dielectric-dependent r2SCAN hybrid on r2SCAN geometries gives Cu interstitial at the perfect screw (0°) dislocation in silicon (space group Fd3̄m) (Burgers vector 1/2⟨110⟩, line along ⟨110⟩, core structure: glide set, reconstructed with a double period, one defect per 15.4 Å of line) (remark: the same calculation in r2SCAN missed its lab check; the clean core has a lower form, which was corrected for) a binding energy to the dislocation in charge state +1 (positive = attractive) of 0.53 eV. rev-vdW-DF2 predicts that the elementary step Al(C₂H₅)₃F* + TiF₃* → Al(C₂H₅)₂F* + Ti(C₂H₅)F₃* on the Al-terminated (110) surface of γ-TiAl has a transition-state Al–C bond length for the bond being broken of 3.18 Å, a C···Ti distance in the TS geometry (bond making) of 2.17 Å, a TS imaginary mode frequency with a frozen slab (absolute value) of 70 cm-1, a net atomic Bader charges summed over the adsorbate in the transition state of -1.51 e and a zero-point energy correction to the forward activation energy of 0.02 eV.